DFT results

Q: What does r2SCAN+rVV10 give for Sn(NMe2)4 adsorbed on bare NiSi(010), in the setting Pnma, whose b is the shortest axis (non-dissociative adsorption, θ = 0.44 nm⁻²) (remark: the thin slab distorts; the surface is metastable, as it has a lower form; at best metastable, as a reacted form is lower in r2SCAN+rVV10)?
A: The shortest bond length between an Sn atom of the adsorbate and an Ni atom of the surface is 2.90 Å, the shortest bond length between an Sn atom of the adsorbate and an Si atom of the surface is 2.70 Å, the shortest bond length between an N atom of the adsorbate and an Ni atom of the surface is 2.01 Å, the largest Sn-N bond length change upon adsorption is 0.335 Å, the largest C-N bond length change upon adsorption is 0.020 Å and the largest C-H bond length change upon adsorption is 0.010 Å.

Task: estimate the B2GP-PLYP-D3(BJ)//ωB97X-D3(BJ) result for S⁻ formation from gaseous S(OH) by electron attachment with loss of neutral OH (remark: not checked against measurements).
Answer: 0 K thermochemical threshold energy 1.18 eV

Task: estimate the binary-encounter-Bethe (BEB) theory on Hartree-Fock orbitals with an ωB97M-V threshold result for gaseous InMe2(OMe) (name: methoxodimethylindium) (remark: not checked against measurements).
Answer: Maxwellian EII rate coefficient at kT_e = 2 eV 3.6e-16 m³/s, Maxwellian EII rate coefficient at kT_e = 3 eV 2.8e-15 m³/s, Maxwellian EII rate coefficient at kT_e = 5 eV 1.8e-14 m³/s and Maxwellian EII rate coefficient at kT_e = 10 eV 9.5e-14 m³/s

Q: What does RPBE give for Pd at the Cu(111)/TiN(111) coincidence interface with Ti-terminated TiN (one solute atom per 0.66 nm², with TiN strained -2.4% and -2.4% to fit a 4:3 surface-cell match at 30° rotation) (remark: the same calculation in r2SCAN missed its lab check; an idealized interface, with no sites tried inside the TiN; the conductor would break within itself first)?
A: The Rice-Wang change in cleavage work per impurity atom (negative when embrittling), impurity left on the Cu side of the cleaved interface is 0.13 eV.

Q: What does PBEsol on HSE06 geometries give for As_{C}–v_{C} in diamond (carbon) (charge 0, spin 1/2, about C2h symmetry, nucleus: C with 4 C at 1.52 to 1.55 Å, 2.44 Å from the atom with the most spin, mean of 4 alike)?
A: The A_iso(¹³C) is 5.57 MHz, the dipolar ¹³C hyperfine coupling constant T (A∥ = a_iso + 2T) is 2.03 MHz and the local spin population from Voronoi analysis is 0.014 electrons.

Task: estimate the harmonic transition-state theory on r2SCAN+rVV10//rev-vdW-DF2 result for BN* → B* + N* on Si-terminated CoSi₂(111) (remark: the same calculation in rev-vdW-DF2 missed its lab check on barriers; the saddle has no imaginary mode on a rigid slab).
Answer: log10(k1/s⁻¹), forward step, T = 200 °C -9.5, log10(k1/s⁻¹), forward step, T = 300 °C -5.6 and log10(k1/s⁻¹), forward step, T = 400 °C -2.9

Q: What does r2SCAN give for an ordered alloy with Sn substituting for 1 of 8 Al atoms in AlN (aluminum nitride) in P6₃mc (wurtzite, charge-neutral Al₇SnN₈ supercell, space group P3m1, uniaxial tension along [0001], other stress components relaxed) (remark: run without spin, though a magnetic state lies lower at the highest stress)?
A: The d_min(Al–N) at peak stress (neighbor pairs of the unstrained lattice) is 1.86 Å, the longest Al-N distance at maximum stress among pairs that are neighbours in the undeformed lattice is 2.36 Å, the d_min(Sn–N) at peak stress (neighbor pairs of the unstrained lattice) is 2.11 Å and the longest Sn-N distance at maximum stress among pairs that are neighbours in the undeformed lattice is 2.64 Å.

Task: estimate the PBEsol result for Dy-doped polar orthorhombic ZrO₂ (Pca2₁) with Dy on 12.5% of cation sites and charge-compensating vacancies on 3.12% of O sites (fully relaxed, single Zr₂₈Dy₄O₆₂ SQS) (remark: not checked against measurements; a more distorted form of the stress-free polar phase is lower).
Answer: average ion-clamped dielectric constant ε∞ 5.30

Task: estimate the B2GP-PLYP-D3(BJ)//ωB97X-D3(BJ) result for the reaction Zr(O)H(g) + e⁻ → ZrO(g) + H⁻(g) (remark: not checked against measurements; a ground state's spin is unsure).
Answer: 0 K thermochemical threshold energy 2.19 eV

Task: estimate the harmonic transition-state theory on rev-vdW-DF2 result for the reaction MoO2(acac)* → MoO(acac)* + O* on Mo(110) (acac: acetylacetonate) (remark: this method missed its lab check on barriers; the barrier may be too low, as DFT didn't follow the whole path).
Answer: log10(k1/s⁻¹), forward step, T = 200 °C 10.4, log10(k1/s⁻¹), forward step, T = 300 °C 10.9, log10(k1/s⁻¹), forward step, T = 400 °C 11.3 and log10 of the backward rate constant in site⁻¹ s⁻¹ at 300 °C and unit coverages 2.6

Q: What does B2GP-PLYP-D3(BJ)//ωB97X-D3(BJ) give for the gas-phase dissociative electron attachment e⁻ + AlCl3(PH3) → AlCl2(PH3) + Cl⁻ (remark: not checked against measurements)?
A: The 0 K thermochemical threshold energy is 1.67 eV.

Task: estimate the r2SCAN-D4//ωB97X-D3(BJ) result for the vapor-phase elimination of atomic H from SeHBr to give SeBr (remark: not checked against measurements).
Answer: bond strength (BDE, 0 K) 2.91 eV